wurtzite GaN (P63mc), interstitial O, charge +1, 1 unpaired electron, no free-carrier scattering, averaged over directions / HSE06 (partly with r2SCAN force constants) + T-matrix and Boltzmann transport (remark: the same calculation in r2SCAN missed its lab check on dopants that give free carriers; the defect's scattering is probably a little low; leaves out scattering by the defect's spin or reorientation; from a small supercell, whose images affect the defect strongly) / phonon thermal conductivity at 300 K and a defect density of 1 × 10¹⁷ cm⁻³ 238 W/m·K / phonon heat conductivity for 1 × 10¹⁸ defects per cubic centimetre at 300 K 236 W/m·K / lattice thermal conductivity κl (300 K, 1e19 defects/cm³) 217 W/m·K / lattice heat conductivity for 1 × 10²⁰ defects per cubic centimetre at 300 K 141 W/m·K / 300 K lattice thermal conductivity at a defect density of 1E21 cm-3 60.6 W/m·K
bromellite (beryllium monoxide), H in an interstitial position (Hᵢ), charge +1, no free-carrier scattering, 1e20 defects/cm³, averaged over directions / r2SCAN + T-matrix and Boltzmann transport (remark: this method missed its lab check on dopants that give free carriers; the defect's scattering is probably a little low; rough, as an atom is too loosely held to be harmonic) / κ_lat at 300 K with boundary scattering (L = 20 nm) 43.8 W/m·K / κ_lat at 300 K with boundary scattering (L = 100 nm) 92.8 W/m·K / κ_lat at 300 K with boundary scattering (L = 1000 nm) 139 W/m·K
cubic carbon (C) (Fd3̄m, No. 227), Zn in an interstitial position (Znᵢ), charge -1, 1 unpaired electron, no free-carrier scattering, 1e20 defects/cm³ / PBEsol (partly with r2SCAN force constants) + T-matrix and Boltzmann transport (remark: the same calculation in r2SCAN missed its lab check on dopants that give free carriers; leaves out scattering by the defect's spin or reorientation; from a small supercell, whose images affect the defect strongly) / lattice thermal conductivity κL at 300 K with the defect modeled as a massless force-constant perturbation 703 W/m·K
c-boron monophosphide, C at the B position (C(B)), charge +1, no free-carrier scattering, 1e20 defects/cm³ / PBEsol (partly with r2SCAN force constants) + T-matrix and Boltzmann transport (remark: the same calculation in r2SCAN missed its lab check on dopants that give free carriers) / κ_lat at 300 K with boundary scattering (L = 20 nm) 32.9 W/m·K / κ_lat at 300 K with boundary scattering (L = 100 nm) 100 W/m·K / κ_lat at 300 K with boundary scattering (L = 1000 nm) 262 W/m·K
MgO (Fm-3m), As on Mg's site, charge +3, no free-carrier scattering / HSE06 (partly with r2SCAN force constants) + T-matrix and Boltzmann transport (remark: the same calculation in r2SCAN missed its lab check on dopants that give free carriers; the defect's scattering is probably a little low) / phonon thermal conductivity at 300 K and a defect density of 1 × 10¹⁷ cm⁻³ 54.8 W/m·K / phonon heat conductivity for 1 × 10¹⁸ defects per cubic centimetre at 300 K 54.6 W/m·K / lattice thermal conductivity κl (300 K, 1e19 defects/cm³) 52.6 W/m·K / lattice heat conductivity for 1 × 10²⁰ defects per cubic centimetre at 300 K 40.6 W/m·K / 300 K lattice thermal conductivity at a defect density of 1E21 cm-3 19.7 W/m·K
4H-carborundum, Se at the C position (Se(C)), 4H polytype, hexagonal (h) C site, neutral, averaged over directions / r2SCAN + T-matrix and Boltzmann transport (remark: this method missed its lab check) / phonon thermal conductivity at 300 K and a defect density of 1 × 10¹⁷ cm⁻³ 426 W/m·K / phonon heat conductivity for 1 × 10¹⁸ defects per cubic centimetre at 300 K 407 W/m·K / lattice thermal conductivity κl (300 K, 1e19 defects/cm³) 318 W/m·K / lattice heat conductivity for 1 × 10²⁰ defects per cubic centimetre at 300 K 168 W/m·K
wurtzite indium mononitride, Mg at the In position (Mg(In)), charge -1, no free-carrier scattering, averaged over directions / r2SCAN + T-matrix and Boltzmann transport (remark: this method missed its lab check on dopants that give free carriers; the defect's scattering is probably a little low) / phonon thermal conductivity at 300 K and a defect density of 1 × 10¹⁷ cm⁻³ 118 W/m·K / phonon heat conductivity for 1 × 10¹⁸ defects per cubic centimetre at 300 K 116 W/m·K / lattice thermal conductivity κl (300 K, 1e19 defects/cm³) 104 W/m·K / lattice heat conductivity for 1 × 10²⁰ defects per cubic centimetre at 300 K 67.3 W/m·K / 300 K lattice thermal conductivity at a defect density of 1E21 cm-3 27.5 W/m·K
zincblende gallium monoarsenide (F4̄3m, No. 216), B at the Ga position (B(Ga)), neutral, 1e20 defects/cm³ / r2SCAN + T-matrix and Boltzmann transport (remark: this method missed its lab check) / LTC at 300 K with the defect modelled solely by its mass difference ΔM 35.2 W/m·K / lattice thermal conductivity κL at 300 K including only the force-constant perturbation of the defect 33.7 W/m·K
α-aluminium oxide, Ag at the Al position (Ag(Al)), charge -2, Ag relaxed off the site, no free-carrier scattering, 1e20 defects/cm³, averaged over directions / r2SCAN + T-matrix and Boltzmann transport (remark: this method missed its lab check on dopants that give free carriers; the defect's scattering is probably a little low; may not be converged in the phonon mesh) / lattice thermal conductivity κL at 300 K including only the force-constant perturbation of the defect 30.1 W/m·K
cubic boron nitride (BN) (F4̄3m, No. 216), C at the B position (C(B)), charge -1, C relaxed off the site, no free-carrier scattering, 1e20 defects/cm³ / r2SCAN + T-matrix and Boltzmann transport (remark: this method missed its lab check on dopants that give free carriers; the defect's scattering is probably a little low) / κ_lat at 300 K with boundary scattering (L = 20 nm) 56.5 W/m·K / κ_lat at 300 K with boundary scattering (L = 100 nm) 140 W/m·K / κ_lat at 300 K with boundary scattering (L = 1000 nm) 274 W/m·K
α-gallia, C at the Ga position (C(Ga)), charge +1, C relaxed off the site, no free-carrier scattering, 1e20 defects/cm³ / r2SCAN + T-matrix and Boltzmann transport (remark: this method missed its lab check on dopants that give free carriers; the defect's scattering is probably a little low) / κ_lat perpendicular to c at 300 K 12.9 W/m·K / κph(300 K) along c 13.7 W/m·K
cubic indium sesquioxide, Cu in an interstitial position (Cuᵢ), charge +1, no free-carrier scattering, 1e20 defects/cm³ / r2SCAN + T-matrix and Boltzmann transport (remark: this method missed its lab check on dopants that give free carriers; the defect's scattering is probably a little low; rough, as an atom is too loosely held to be harmonic) / lattice thermal conductivity κL at 300 K with the defect modeled as a massless force-constant perturbation 7.42 W/m·K
rutile tin(IV) oxide (P4₂/mnm, No. 136), Mg at the Sn position (Mg(Sn)), charge -2, no free-carrier scattering, averaged over directions / HSE06 (partly with r2SCAN force constants) + T-matrix and Boltzmann transport (remark: the same calculation in r2SCAN missed its lab check on dopants that give free carriers; the defect's scattering is probably a little low) / phonon thermal conductivity at 300 K and a defect density of 1 × 10¹⁷ cm⁻³ 47.7 W/m·K / phonon heat conductivity for 1 × 10¹⁸ defects per cubic centimetre at 300 K 47.6 W/m·K / lattice thermal conductivity κl (300 K, 1e19 defects/cm³) 46.3 W/m·K / lattice heat conductivity for 1 × 10²⁰ defects per cubic centimetre at 300 K 38.1 W/m·K / 300 K lattice thermal conductivity at a defect density of 1E21 cm-3 19.4 W/m·K
zinc-blende InP (F-43m), Si on P's site, charge -1, no free-carrier scattering / r2SCAN + T-matrix and Boltzmann transport (remark: this method missed its lab check on dopants that give free carriers; the defect's scattering is probably a little low; the change in the bonds probably reaches beyond the atoms calculated) / phonon thermal conductivity at 300 K and a defect density of 1 × 10¹⁷ cm⁻³ 64.2 W/m·K / phonon heat conductivity for 1 × 10¹⁸ defects per cubic centimetre at 300 K 64.0 W/m·K / lattice thermal conductivity κl (300 K, 1e19 defects/cm³) 62.0 W/m·K / lattice heat conductivity for 1 × 10²⁰ defects per cubic centimetre at 300 K 49.4 W/m·K / 300 K lattice thermal conductivity at a defect density of 1E21 cm-3 26.5 W/m·K
diamond cubic Si (Fd-3m), interstitial Cu, charge +1, no free-carrier scattering / r2SCAN + T-matrix and Boltzmann transport (remark: this method missed its lab check on dopants that give free carriers; rough, as an atom is too loosely held to be harmonic) / phonon thermal conductivity at 300 K and a defect density of 1 × 10¹⁷ cm⁻³ 163 W/m·K / phonon heat conductivity for 1 × 10¹⁸ defects per cubic centimetre at 300 K 157 W/m·K / lattice thermal conductivity κl (300 K, 1e19 defects/cm³) 138 W/m·K / lattice heat conductivity for 1 × 10²⁰ defects per cubic centimetre at 300 K 81.9 W/m·K / 300 K lattice thermal conductivity at a defect density of 1E21 cm-3 29.1 W/m·K
cubic BAs (F-43m), interstitial N, charge +1, no free-carrier scattering / r2SCAN + T-matrix and Boltzmann transport (remark: this method missed its lab check on dopants that give free carriers; rough, as an atom is too loosely held to be harmonic) / phonon thermal conductivity at 300 K and a defect density of 1 × 10¹⁷ cm⁻³ 1420 W/m·K / phonon heat conductivity for 1 × 10¹⁸ defects per cubic centimetre at 300 K 1200 W/m·K / lattice thermal conductivity κl (300 K, 1e19 defects/cm³) 532 W/m·K / lattice heat conductivity for 1 × 10²⁰ defects per cubic centimetre at 300 K 138 W/m·K / 300 K lattice thermal conductivity at a defect density of 1E21 cm-3 46.1 W/m·K
zincblende GeSi, Cr at the Ge position (Cr(Ge)), ordered model, neutral, 2 unpaired electrons / r2SCAN + T-matrix and Boltzmann transport (remark: this method missed its lab check; leaves out scattering by the defect's spin or reorientation; the real, disordered material conducts heat much less well) / phonon thermal conductivity at 300 K and a defect density of 1 × 10¹⁷ cm⁻³ 127 W/m·K / phonon heat conductivity for 1 × 10¹⁸ defects per cubic centimetre at 300 K 125 W/m·K / lattice thermal conductivity κl (300 K, 1e19 defects/cm³) 106 W/m·K / lattice heat conductivity for 1 × 10²⁰ defects per cubic centimetre at 300 K 55.8 W/m·K / 300 K lattice thermal conductivity at a defect density of 1E21 cm-3 20.1 W/m·K
rhombohedral IGZO (ZnInGaO₄) (R3m, No. 160), vacancy on the O sublattice, ordered model, (3 Ga + 1 Zn)-coordinated O site, neutral, averaged over directions / PBEsol (partly with r2SCAN force constants) + T-matrix and Boltzmann transport (remark: the same calculation in r2SCAN missed its lab check; the real, disordered material conducts heat much less well; a lower structure may have been missed; this charge state may not be the stable one) / phonon thermal conductivity at 300 K and a defect density of 1 × 10¹⁷ cm⁻³ 23.2 W/m·K / phonon heat conductivity for 1 × 10¹⁸ defects per cubic centimetre at 300 K 23.2 W/m·K / lattice thermal conductivity κl (300 K, 1e19 defects/cm³) 22.7 W/m·K / lattice heat conductivity for 1 × 10²⁰ defects per cubic centimetre at 300 K 19.7 W/m·K / 300 K lattice thermal conductivity at a defect density of 1E21 cm-3 12.4 W/m·K
wurtzite aluminium nitride (P6₃mc, No. 186), As at the N position (As(N)), charge +1, 1 unpaired electron, no free-carrier scattering, averaged over directions / PBEsol (partly with r2SCAN force constants) + T-matrix and Boltzmann transport (remark: the same calculation in r2SCAN missed its lab check on dopants that give free carriers; the defect's scattering is probably a little low; leaves out scattering by the defect's spin or reorientation; rough, as it's largely extrapolated to long waves; from a small supercell, whose images affect the defect strongly; sensitive to a small gap between the defect's levels) / 300 K lattice thermal conductivity at a defect density of 1E21 cm-3 23.5 W/m·K
zincblende indium monoarsenide, Ca at the In position (Ca(In)), charge -1, no free-carrier scattering, 1e20 defects/cm³ / PBEsol (partly with r2SCAN force constants) + T-matrix and Boltzmann transport (remark: the same calculation in r2SCAN missed its lab check on dopants that give free carriers; the host's gap nearly or wholly closes in this functional) / LTC at 300 K with the defect modelled solely by its mass difference ΔM 17.4 W/m·K
cubic gallium(III) antimonide, Sn at the Ga position (Sn(Ga)), charge +1, no free-carrier scattering, 1e20 defects/cm³ / r2SCAN + T-matrix and Boltzmann transport (remark: this method missed its lab check on dopants that give free carriers) / LTC at 300 K with the defect modelled solely by its mass difference ΔM 30.9 W/m·K
diamond-cubic germanium (Fd3̄m, No. 227), substitutional S atom (S(Ge)), charge +1, 1 unpaired electron, no free-carrier scattering / PBEsol (partly with r2SCAN force constants) + T-matrix and Boltzmann transport (remark: the same calculation in r2SCAN missed its lab check on dopants that give free carriers; leaves out scattering by the defect's spin or reorientation; from a small supercell, whose images affect the defect strongly; the host's gap nearly or wholly closes in this functional; sensitive to a small gap between the defect's levels) / phonon thermal conductivity at 300 K and a defect density of 1 × 10¹⁷ cm⁻³ 49.9 W/m·K / phonon heat conductivity for 1 × 10¹⁸ defects per cubic centimetre at 300 K 49.5 W/m·K / lattice thermal conductivity κl (300 K, 1e19 defects/cm³) 46.5 W/m·K / lattice heat conductivity for 1 × 10²⁰ defects per cubic centimetre at 300 K 32.7 W/m·K / 300 K lattice thermal conductivity at a defect density of 1E21 cm-3 13.5 W/m·K
zincblende gallium monophosphide (F4̄3m, No. 216), O at the P position (O(P)), charge -1, no free-carrier scattering / PBEsol (partly with r2SCAN force constants) + T-matrix and Boltzmann transport (remark: the same calculation in r2SCAN missed its lab check on dopants that give free carriers; the defect's scattering is probably a little low; from a small supercell, whose images affect the defect strongly) / phonon thermal conductivity at 300 K and a defect density of 1 × 10¹⁷ cm⁻³ 96.6 W/m·K / phonon heat conductivity for 1 × 10¹⁸ defects per cubic centimetre at 300 K 93.5 W/m·K / lattice thermal conductivity κl (300 K, 1e19 defects/cm³) 75.3 W/m·K / lattice heat conductivity for 1 × 10²⁰ defects per cubic centimetre at 300 K 40.6 W/m·K / 300 K lattice thermal conductivity at a defect density of 1E21 cm-3 16.7 W/m·K
monoclinic HfO2 (P21/c), H on O's site, threefold O site, charge +1, no free-carrier scattering, averaged over directions / HSE06 (partly with r2SCAN force constants) + T-matrix and Boltzmann transport (remark: the same calculation in r2SCAN missed its lab check on dopants that give free carriers; the defect's scattering is probably a little low; the host's anharmonic force constants fit less well than usual) / phonon thermal conductivity at 300 K and a defect density of 1 × 10¹⁷ cm⁻³ 13.1 W/m·K / phonon heat conductivity for 1 × 10¹⁸ defects per cubic centimetre at 300 K 13.0 W/m·K / lattice thermal conductivity κl (300 K, 1e19 defects/cm³) 12.9 W/m·K / lattice heat conductivity for 1 × 10²⁰ defects per cubic centimetre at 300 K 12.1 W/m·K / 300 K lattice thermal conductivity at a defect density of 1E21 cm-3 8.37 W/m·K
wurtzite zinc monoxide (P6₃mc, No. 186), H in an interstitial position (Hᵢ), charge +1, no free-carrier scattering, 1e20 defects/cm³, averaged over directions / r2SCAN + T-matrix and Boltzmann transport (remark: this method missed its lab check on dopants that give free carriers; the defect's scattering is probably a little low; rough, as an atom is too loosely held to be harmonic) / lattice thermal conductivity κL at 300 K with the defect modeled as a massless force-constant perturbation 28.3 W/m·K
zincblende aluminium arsenide (F4̄3m, No. 216), B at the As position (B(As)), charge -2, no free-carrier scattering, 1e20 defects/cm³ / r2SCAN + T-matrix and Boltzmann transport (remark: this method missed its lab check on dopants that give free carriers) / LTC at 300 K with the defect modelled solely by its mass difference ΔM 58.2 W/m·K
β-trisilicon tetranitride (P6₃/m, No. 176), In at the Si position (In(Si)), charge -1, no free-carrier scattering, averaged over directions / PBEsol (partly with r2SCAN force constants) + T-matrix and Boltzmann transport (remark: the same calculation in r2SCAN missed its lab check on dopants that give free carriers; the defect's scattering is probably a little low; may not be converged in the phonon mesh; this method makes the pure crystal's conductivity far too high) / phonon thermal conductivity at 300 K and a defect density of 1 × 10¹⁷ cm⁻³ 162 W/m·K / phonon heat conductivity for 1 × 10¹⁸ defects per cubic centimetre at 300 K 154 W/m·K / lattice thermal conductivity κl (300 K, 1e19 defects/cm³) 117 W/m·K / lattice heat conductivity for 1 × 10²⁰ defects per cubic centimetre at 300 K 53.1 W/m·K